Computed values

PET-OMat-S (machine-learned potential) gives the V-Pt compound V₅Pt (C2/m, no. 12) a minimum optical phonon frequency ω_min at the Γ point (imaginary modes negative) of 137.3 cm^-1.